First-principles data

Calculations on SiGe4C3 [I-42m] (+4.5% biaxial strain in the (100) plane) with GFN1-xTB (tight binding) yield an elastic strain energy of 35.23 meV/atom and a half-trace of the in-plane stress tensor (compression negative) of 7.890 GPa.
Calculations on NiVSi [Pnma, no. 62] (-1.2% uniaxial strain along [001]) with MACE-MPA-0 (machine-learned potential) yield an elastic strain energy of 1.043 meV/atom and a uniaxial stress (tension positive) of -2.320 GPa.